[HSE03] NiAs-type palladium monotelluride: theoretical band gap = 0.00 eV; vs measured: band gap 0 eV (NiAs type, a metal, no gap)
[r²SCAN] Ba2PtO2F2 (I4/mmm), -3.6% biaxial strain in the (110) plane, other dimensions held: theoretical band gap = 0.00 eV
[LDA] tetragonal Co2RuTa (I4/mmm), +1.6% biaxial strain in the (001) plane: theoretical band gap = 0.00 eV
[HSE] tetragonal AgC2Cs (P42/mmc): theoretical band gap = 3.58 eV
[r2SCAN+SOC] cubic CrHf2Mn (Fm-3m), -2% uniaxial strain along [111]: theoretical band gap = 0.00 eV
[r²SCAN] rhombohedral Mg3STe3Zn (R3m): theoretical band gap = 1.97 eV
[GW (G0W0@PBEsol)] triclinic C6H2B2Cl2Se4 (P-1), at 2 GPa: theoretical band gap = 4.28 eV
[PBEsol0] rhombohedral Cl3Ge (R-3), at 1 GPa: theoretical band gap = 5.57 eV
[HSE] monoclinic Cd5Hg2STe6 (Cm), -1.2% biaxial strain in the (001) plane: theoretical band gap = 0.98 eV
[vdW-DF2] A15 Nb3Si: theoretical band gap = 0.00 eV; vs measured: band gap 0 eV (A15, a metal, no gap)
[B1WC] C14H18Br2N2Pd (P-1), at 4 GPa: theoretical band gap = 3.68 eV
[HSE] Sr3Lu2O5Te (P4/mmm): theoretical band gap = 3.06 eV
[DD-r2SCANH] orthorhombic HgMgS3Zn (Imm2): theoretical band gap = 2.60 eV
[HSE] monoclinic PtSe4Sn (C2/m): theoretical band gap = 1.04 eV
[TASK] Ac2Lu4O8IBr (I4/mmm): theoretical band gap = 3.45 eV
[GGA-PBEsol] 3R delafossite CuO2Y, +2% biaxial strain in the (0001) plane: theoretical band gap = 2.52 eV; vs measured: unstrained CuO2Y (phase not stated): optical gap 3.5 eV
[SCAN0] monoclinic CoI3 (C2/m), +1.6% uniaxial strain along [010], other dimensions held: theoretical band gap = 2.58 eV
[HSE] orthorhombic Ag2BiIn4SbTe4 (C222): theoretical band gap = 0.21 eV
[HSE] Sc4STe5 (C2/m): theoretical band gap = 0.00 eV
[r²SCAN] orthorhombic Cs4Sb3Tl (Pmm2), on the lattice of Cs4TlBi3: theoretical band gap = 0.00 eV
[HSE06+D3(BJ)] rhombohedral PdPt3S8 (R-3m): theoretical band gap = 0.94 eV
[HSE12] Cs2SnCl2At2 (I4/mmm), at 1 GPa: theoretical band gap = 2.14 eV
[HISS] triclinic Br22C10 (P-1) (remark: doubtful: the cells may differ in a second way, such as a distortion that only some of them made, so their differences needn't come from the stated change): theoretical band gap = 0.00 eV
[GGA-PBEsol] monoclinic As2Gd6P3Te (C2/m): theoretical band gap = 0.00 eV